DFT results

* amorphous Ti50Zr35Ta15 oxide: r2SCAN+rVV10 (remark: a learned potential made the glass) mean Born charge (O) -2.61 e, mean Born charge (Ta) 6.24 e, mean Born charge (Ti) 5.12 e, mean Born charge (Zr) 5.51 e